| Formula | Space group | Case | Functional | Result |
|---|---|---|---|---|
| BaMnSi<sub>2</sub>S<sub>6</sub> | C2/c, monoclinic | for T = 300 K | r²SCAN | median mean free path of heat carriers 18 nm; v<sub>median</sub> of heat-carrying phonons 2.3 km s⁻¹; thermal-conductivity-weighted median phonon lifetime 7.3 ps |
| CdSb2 | I4122 | - | r2SCAN+rVV10 | rate of change of the top mode's frequency with pressure 2.7 cm-1/GPa; Grüneisen constant of the highest-frequency vibration 0.54; minimum mode Grüneisen parameter for frequencies at or above 50 cm-1 -0.9; K 36 GPa |
| InAlN<sub>2</sub> | Pna2<sub>1</sub>, orthorhombic | - | r²SCAN | elastic modulus c<sub>44</sub> 82.6 GPa; elastic modulus c<sub>55</sub> 78.1 GPa; elastic modulus c<sub>66</sub> 93.0 GPa |
| Zn<sub>2</sub>TeSe | Cm, monoclinic | conduction electrons | HSE06+SOC | Seebeck coefficient S at room temperature and doping concentration 1e+18 cm⁻³ -237 μV K⁻¹; Seebeck coefficient S at room temperature and doping concentration 1e+19 cm⁻³ -83 μV K⁻¹; Seebeck coefficient S at room temperature and doping concentration 1e+20 cm⁻³ -24 μV K⁻¹ |
| BaGe<sub>2</sub>F<sub>6</sub> | C2/c, monoclinic | for T = 300 K | r²SCAN | lattice thermal conductivity along the a axis 0.75 W m-1 K-1; κ<sub>ph</sub> ∥ b 0.66 W m-1 K-1; lattice thermal conductivity along the c axis 0.72 W m-1 K-1 |
| YZn<sub>5</sub> | P6/mmm, hexagonal | - | r²SCAN | average frequency weighted by the Y partial VDOS 123 cm^-1; average frequency weighted by the Zn partial VDOS 144 cm^-1 |
| Ba<sub>3</sub>AlS<sub>4</sub>Br | Pnma, orthorhombic | for T = 300 K | r2SCAN+rVV10 | phonon frequency below which 50% of the heat is carried 33 cm^-1; phonon frequency below which 90% of the heat is carried 88 cm^-1 |
| CeOs<sub>4</sub>B<sub>4</sub> | P4<sub>2</sub>/n, tetragonal | for T = 300 K | r²SCAN | median mean free path of heat carriers 71 nm; v<sub>median</sub> of heat-carrying phonons 2.4 km s⁻¹; thermal-conductivity-weighted median phonon lifetime 30 ps |